{"formula": "Sc-Zr-Pd compound Sc2ZrPd", "sg": "#123", "case": "ε_biax = +1% in the (001) plane", "xc": "r2SCAN", "average band velocity magnitude at E_F [10⁵ m/s]": 3.120, "E(ε) − E(0) [meV atom⁻¹]": 1.688, "average in-plane normal stress (+ tensile, − compressive) [GPa]": 1.302}
{"formula": "Ni2CuGa", "sg": "P4/mmm", "case": "on the lattice of Ni2CuSn", "xc": "TPSS", "remark": "doubtful", "average band velocity magnitude at E_F [10⁵ m/s]": 3.061}
{"formula": "AgInS2 (silver indium sulfide)", "sg": "#156", "xc": "LDA", "remark": "doubtful", "average band velocity magnitude at E_F [10⁵ m/s]": 2.647}
{"formula": "Au-Ag compound AuAg", "sg": "#221", "xc": "HSE06", "remark": "doubtful", "average band velocity magnitude at E_F [10⁵ m/s]": 15.29}
{"formula": "PdS (palladium sulfide)", "sg": "#194", "xc": "PBEsol", "remark": "doubtful", "average band velocity magnitude at E_F [10⁵ m/s]": 3.797}
{"formula": "Al-Ag compound AlAg", "sg": "#51", "xc": "HSE06", "remark": "doubtful", "average band velocity magnitude at E_F [10⁵ m/s]": 8.976}
{"formula": "Au-Cd-Zn compound Au2CdZn", "sg": "#123", "case": "optimized from a Cmmm geometry", "xc": "LDA (VWN)", "remark": "doubtful", "average band velocity magnitude at E_F [10⁵ m/s]": 13.89}
{"formula": "Fe-Ir-Cu-Zn compound FeIrCuZn", "sg": "#216", "xc": "PBEsol", "average band velocity magnitude at E_F [10⁵ m/s]": 3.117, "spin polarization P close to the Fermi level [%]": -57.13, "maximum atom-resolved spin moment [μB]": 2.749}
{"formula": "TaSn", "sg": "P63/mmc", "xc": "vdW-DF-cx", "remark": "doubtful", "average band velocity magnitude at E_F [10⁵ m/s]": 2.932}
{"formula": "Hf-Re-Rh compound Hf2ReRh", "sg": "#123", "xc": "PBEsol", "remark": "doubtful", "average band velocity magnitude at E_F [10⁵ m/s]": 4.620}
{"formula": "Ge3Sn", "sg": "#225", "xc": "PBEsol", "remark": "doubtful", "average band velocity magnitude at E_F [10⁵ m/s]": 10.98}
{"formula": "V-Pt compound VPt3", "sg": "#221", "xc": "LDA (VWN)", "remark": "doubtful", "average band velocity magnitude at E_F [10⁵ m/s]": 2.484}
{"formula": "Cr-Mo compound CrMo3", "sg": "#225", "case": "P = 5 GPa", "xc": "WC", "remark": "doubtful", "average band velocity magnitude at E_F [10⁵ m/s]": 3.629}
{"formula": "Pd-Cu-In compound Pd2CuIn", "sg": "#123", "case": "ε_biax = +1% in the (110) plane", "xc": "TM", "remark": "doubtful", "average band velocity magnitude at E_F [10⁵ m/s]": 5.960}
{"formula": "CaIn2Bi", "sg": "P4/mmm", "xc": "AM05", "remark": "doubtful", "average band velocity magnitude at E_F [10⁵ m/s]": 7.544}
{"formula": "Zr-Zn-Pb-Al compound ZrZnPbAl", "sg": "#47", "case": "-2.4% (001) biaxial strain, out-of-plane dimension fixed", "xc": "GAM", "remark": "doubtful", "average band velocity magnitude at E_F [10⁵ m/s]": 5.921}
{"formula": "Ti-Au compound TiAu2", "sg": "#139", "case": "ε_biax = +1.5% in the (110) plane", "xc": "AM05", "average band velocity magnitude at E_F [10⁵ m/s]": 1.918}
{"formula": "Ir-Co compound IrCo3", "sg": "#12", "xc": "r2SCAN", "average band velocity magnitude at E_F [10⁵ m/s]": 3.795, "spin polarization P close to the Fermi level [%]": -54.47, "maximum atom-resolved spin moment [μB]": 2.008}
{"formula": "Ba-Ir-Au compound Ba2IrAu", "sg": "#160", "case": "ε_biax = -1.2% in the (0001) plane", "xc": "mTASK", "average band velocity magnitude at E_F [10⁵ m/s]": 2.454}
{"formula": "AuCuIn2", "sg": "P3m1", "xc": "WC", "remark": "doubtful", "average band velocity magnitude at E_F [10⁵ m/s]": 8.187}
{"formula": "Nb-Pt compound NbPt3", "sg": "#139", "case": "ε_biax = +1.2% in the (001) plane", "xc": "AM05", "average band velocity magnitude at E_F [10⁵ m/s]": 4.405}
{"formula": "L12 Pt3Ag", "sg": "Pm-3m", "case": "+1% uniaxial strain along [110]", "xc": "r2SCAN", "average band velocity magnitude at E_F [10⁵ m/s]": 4.318, "E(ε) − E(0) [meV atom⁻¹]": 0.848, "σ (uniaxial, tension positive) [GPa]": 1.600}
{"formula": "Ta-Ni compound TaNi", "sg": "#221", "case": "lattice fixed to that of TaCu", "xc": "PBEsol", "remark": "doubtful", "average band velocity magnitude at E_F [10⁵ m/s]": 3.288}
{"formula": "HfAlS2", "sg": "R-3m", "xc": "r2SCAN", "remark": "doubtful", "average band velocity magnitude at E_F [10⁵ m/s]": 5.855}